First-principles data

Calculations on tetragonal RbBaP (No. 113) with r²SCAN+rVV10 yield a shear modulus of 6 GPa and a Young's modulus of 17 GPa.

Calculations on ZnTi4N5 (I4/m) with r²SCAN with the coupling to phonons yield a Sommerfeld coefficient γ in r2SCAN of 10.18 mJ/(mol K²).

With an optimally tuned hybrid with spin-orbit coupling, we obtain for triclinic Rb₂Si₄O₉ (No. 2) a calculated band gap of 8.50 eV.

With r²SCAN+rVV10, we obtain for the (021) surface of U8NbMo2Tc (Pmmm) a surface energy of 2.62 J/m2.

With a photodiode's simulation (drift-diffusion, with HSE06's gap and carriers and r²SCAN+rVV10's spectrum), we obtain for monoclinic RuAs₄ (No. 15) (wavelength: 980, thickness: 1000, diameter: 20, bias: 1, gap: HSE06, bands: hse06) a quantum efficiency at 980 nm of 0.00 % and a bandwidth-efficiency product of 0.00 GHz.

With phonons alone in r²SCAN, at 300 K, we obtain for rhombohedral Sc₂MgB₆ (No. 166) a mean free path of electrons at 300 K in r2SCAN, with any correction for spin-orbit coupling of 9.4 nm and a phonon-limited resistivity at 300 K of 20.69 μΩ cm.

With r²SCAN, we obtain for triclinic AlNbO₃ (No. 2) a shear modulus of 77 GPa and a Young's modulus of 203 GPa.

Calculations on the (101̄2) facet of hexagonal Sc₂AsTe (No. 194) with PBEsol yield a work function of 2.88 eV.

With r²SCAN, we obtain for orthorhombic NiB (No. 63) a shear modulus of 121 GPa and a Young's modulus of 317 GPa.

Calculations on monoclinic Be₂Ge₃O₈ (No. 10) with r²SCAN yield a shear modulus of 136 GPa and a Young's modulus of 334 GPa.

With r²SCAN, we obtain for TiV5Si2 (P-4m2) a formation energy of -0.47 eV/atom.

Calculations on trigonal Y₁₆Cu₂P₈S₇ (No. 164) with r²SCAN yield a bulk modulus of 91 GPa.